cubic NbRuCo4 (F-43m), +1.5% (111) biaxial strain | PBEsol+DMFT | maximum long-time d-shell magnetic moment in the paramagnetic phase 0.599 Bohr magnetons | largest instantaneous d-electron local moment 1.742 Bohr magnetons | mass enhancement factor 1.726
tetragonal Ti2Nb2MoNi (P4mm), -3% (110) biaxial strain | HSE06 | DOS near EF (about ±0.2 eV) 0.756 states/eV per atom